| crystal | symmetry | case | functional | D(E) averaged from about 0.2 eV below to about 0.2 eV above E_F [states/eV per atom] | energy relative to the unstrained structure [meV/atom] | average of the two in-plane principal stresses (tension taken as positive) [GPa] |
|---|---|---|---|---|---|---|
| PdPt2Si4 | R-3m | -1.6% biaxial strain in the (0001) plane | r2SCAN meta-GGA | 0.311 | 8.330 | -5.281 |